amorphous In-Zn oxide (In:Zn = 1:5), O atom (neighbours Zn at 1.90 Å (which has 3 O), Zn at 2.02 Å (4 O), Zn at 2.09 Å (4 O), In at 2.24 Å (5 O); 2.25 Å from the defect) at an O vacancy holding one H (charge +1; as H on metal; the missing O was bonded to 4 Zn; nearest metals Zn at 1.9 Å, Zn at 2.0 Å, Zn at 2.1 Å, Zn at 2.1 Å and Zn at 3.5 Å) by r²SCAN (remark: not checked against measurements; a learned potential made the glass; without the cell's charged background, about 0.2 eV higher per unit of positive charge; with the core hole its sign may differ) -> initial-state contribution to the O 1s binding energy shift from the average over O atoms in the defect-free film 0.36 eV, O 1s BE shift (initial state only, same atom, defective minus pristine) 0.53 eV
CHF₂* dissociation to CF₂* + H* at the (100) surface of rhodium by non-spin-polarized r²SCAN+rVV10//rev-vdW-DF2 (remark: the same calculation in rev-vdW-DF2 missed its lab check; these minima needn't be the lowest) -> forward Eb with the local minimum just ahead of the TS on the path as initial state 0.123 eV, reverse activation energy relative to the adjacent product-side local minimum 0.875 eV
an adlayer of Cp on Al-terminated NiAl(100), 1.49 nm² cell by rev-vdW-DF2 (remark: a forced packing, past saturation) -> work function at an adsorbate density of 5.4 nm⁻² 4.13 eV, adsorbate Bader charge, averaged over the adlayer, at 5.4 adsorbates/nm² -1.05 e
the gas-phase protolysis W(OH)3Br2 + H2O → W(OH)4Br + HBr by transition-state theory with Eckart tunneling on r²SCAN-D4//ωB97X-D3(BJ) (remark: the same calculation in ωB97M-V missed its lab check on rates; strong spin-orbit coupling is left out) -> log₁₀[k∞(100 °C)/(cm³ molec⁻¹ s⁻¹)] -12.1, log₁₀[k∞(200 °C)/(cm³ molec⁻¹ s⁻¹)] -12.3, log₁₀[k∞(300 °C)/(cm³ molec⁻¹ s⁻¹)] -12.6, log₁₀[k∞(400 °C)/(cm³ molec⁻¹ s⁻¹)] -12.8
individual H atom on an uncovered TaC(100) substrate by rev-vdW-DF2 (remark: not checked against measurements) -> Ead, free-atom reference (negative for exothermic adsorption) -2.465 eV
Ba,Nb-codoped polar orthorhombic HfO₂ (Pca2₁) with 6.25% Ba and 12.5% Nb on the cation sites, stress-free, one quasi-random Hf26Nb4Ba2O64 cell, uniform polarization reversal through the tetragonal structure by r²SCAN (remark: not checked against measurements) -> polarization switching barrier 43.7 meV per formula unit, ΔE(reversed − initial), same dopant site occupancy -23.7 meV per formula unit, ferroelectric polarization Ps along c, half of the total reversal 2P_s 50.1 μC/cm²
the aqueous equilibrium [Rh(H2O)6]³⁺ + C3H4N2 ⇌ [Rh(C3H4N2)(H2O)5]³⁺ + H2O, ligand, in any protonation state: imidazole by ωB97M-V/C-PCM//B3LYP-D4 with no outer waters (remark: the same calculation in ωB97M-V/SMD missed its lab check) -> log10 of the complex formation constant at 25 °C 16.6
an S vacancy near the interface of amorphous Al2O3 on monolayer MoS2, 1.5 Å into the monolayer MoS2 from interface 1, at a site bonded to 3 Mo by HSE06+D3(BJ) (remark: one site in one model; a broken-symmetry spin state; this method missed its lab check) -> effective Hubbard correlation energy U of the defect at charge 0 1.28 eV, effective Hubbard correlation energy U of the defect at charge -1 0.66 eV
O vacancy with 2 H atoms added near the interface between SiO₂ and the polar faces of GaN, 0.7 Å into the amorphous SiO2 from interface 1, the Ga face, (0001), of GaN against SiO2 by HISS (remark: one site in one model; a metastable level in HSE06; the passivant doesn't stay bonded at the defect; the same calculation in HSE06 missed its lab check) -> +4/+3 trap level above the GaN valence band edge 2.31 eV
m-hafnium dioxide, complex formed by Ta incorporated on the Hf sublattice and N incorporated on the O sublattice, on the O site with 3 Hf neighbours at a mean 2.08 Å, net spin 1 μB at charge +3 and 0 μB at charge +2, in a metastable form at charge +3 by HISS (remark: one charge is never the lowest (negative U); the pair isn't bound at some charges; the host also self-traps holes; such values missed their lab check) -> vertical PL energy, valence band hole captured by the defect at q = +2 0.41 eV, vertical absorption energy for exciting a valence band electron to the defect at charge +3 3.31 eV
the reaction MoCl4* + Si* → MoCl3* + SiCl* on Si-terminated tetragonal MoSi2(112) precovered with 16.9 Si per nm², 1.24 nm² cell by RPBE//rev-vdW-DF2 (remark: the layer has a lower arrangement that the search missed; the surface itself rearranges; the layer rearranges into a lower form than its reference; the clean surface's value is doubtful) -> transition-state energy relative to that on the clean surface, both referenced to the gas phase -0.28 eV
monoclinic zirconium oxide, complex formed by an O-site vacancy and Nb incorporated on the Zr sublattice, charge -2, spin 1/2, on the O site with 4 Zr at a mean 2.21 Å, about C1 symmetry, nucleus: Zr with 6 O at 2.02 to 2.35 Å, 3.13 Å from the atom with the most spin by DD-PBE0 on HSE06 geometries (remark: hardly checked against measurements for such a metal; the isotropic part lacks core polarization) -> axial hyperfine parameter b of ⁹¹Zr (defined by A∥ = a + 2b) -0.98 MHz
wurtzite ZnS with Cd on 16.7% of the cation sites, stress-free, one quasi-random Zn40Cd8S48 cell, uniform polarization reversal through the layered hexagonal structure by PBEsol (remark: not checked against measurements) -> polarization switching barrier 314.0 meV per formula unit, ΔE(reversed − initial), same dopant site occupancy 0.1 meV per formula unit, ferroelectric polarization Ps along c, half of the total reversal 2P_s 62.4 μC/cm²
a-InGaZnO (In:Ga:Zn = 2:1:3), nearest metal to an H on metal at an O vacancy holding one H (charge -1; with two electrons trapped on metals) by LAK ΔSCF on r²SCAN geometries (remark: not checked against measurements; a learned potential made the glass; without the cell's charged background, about 0.2 eV higher per unit of positive charge; most sites may ionize in a larger cell; some sites aren't minima in HSE06; some sites include a lasting rearrangement of the glass; most sites are probably less stable than at charge +1) -> mean core-level binding-energy shift ΔEB of Zn 2p (3 sites bonded to 4 O and 1 H, zero at the Zn average of the defect-free film) -0.07 eV
Al(CH3)3 adsorbed on Al/Rh-terminated RhAl(110) precovered with 15.8 Al per nm², 1.01 nm² cell by optB88-vdW//rev-vdW-DF2 (remark: the same calculation in rev-vdW-DF2 missed its lab check on clean surfaces) -> adsorption energy E_ads (negative = bound) -1.18 eV, adsorption energy penalty vs. the clean surface (positive = weaker binding) 0.24 eV
bixbyite-structure In₂O₃(111) surface hydroxylated with 3.4 bridge-bonded OH per nm², reaction O-H* + ZrCp(NMe2)3 → O-Zr(C5H5)(NMe2)2* + HNMe2 (first ligand exchange), 1.78 nm² cell by RPBE//r²SCAN+rVV10 (remark: not checked against measurements) -> E_ads before reaction (negative = bound) 1.33 eV, energy of the separated products relative to the separated reactants 0.82 eV, energy change from the separated reactants to the separated products, at the energetically preferred site found 0.22 eV, energy of reaction from isolated reactants to adsorbed products, before any product desorbs 1.03 eV, desorption energy of the gaseous product -0.21 eV